crystal & space group & functional & result \\
\hline
Ge2 Ta1 Ti2 & P4/mbm & r²SCAN & interband ε2 (3 eV) 15; interband ε2 (5 eV) 10 \\
Li1 Mg1 Pb2 & P4/mmm & r²SCAN & interband ε2 (3 eV) 3.2; interband ε2 (5 eV) 3.5 \\
Al3 Pt1 & Cmcm & r²SCAN & interband ε2 (3 eV) 18; interband ε2 (5 eV) 7.0 \\
Cu5 La4 Y1 & P4/mmm & r²SCAN & interband ε2 (3 eV) 8.8; interband ε2 (5 eV) 8.0 \\
Sr3Al2Si3 & Cmcm & r²SCAN & interband ε2 (3 eV) 12; interband ε2 (5 eV) 6.6 \\
LaNi2RhGa4 & R-3m & r²SCAN & interband ε2 (0.5 eV) 38; interband ε2 (0.75 eV) 51; interband ε2 (1 eV) 41; interband ε2 (1.25 eV) 26; interband ε2 (1.5 eV) 18; interband ε2 (2 eV) 16 \\
Mg1 Ni2 Sc1 & P4/mmm & r²SCAN & interband ε2 (3 eV) 13; interband ε2 (5 eV) 6.7 \\
Al1 Co3 Sc2 & P63/mmc & r²SCAN & interband ε2 (0.5 eV) 89; interband ε2 (0.75 eV) 52; interband ε2 (1 eV) 37; interband ε2 (1.25 eV) 35; interband ε2 (1.5 eV) 32; interband ε2 (2 eV) 20 \\